interstitial N in a stack of monoclinic HfO$_2$(010) between TiN(001) electrodes with 3.7 extra O per nm², d = 1.7 Å from the electrode's outermost plane, interface 1, 9.4×10¹³ cm^-2 by PBEsol (remark: one site in one model; only its sign was checked against measurements) -> electron barrier shift (positive for an increase in effective work function) 0.03 eV
interstitial O in a stack with an a-ZrO$_2$ dielectric, TiN(001) top and bottom electrodes and 5.2 extra O per nm², d = 1.9 Å from the electrode's outermost plane, interface 1, 8.6×10¹³ cm^-2 by PBEsol (remark: one site in one model; only its sign was checked against measurements) -> electron barrier shift (positive for an increase in effective work function) 0.07 eV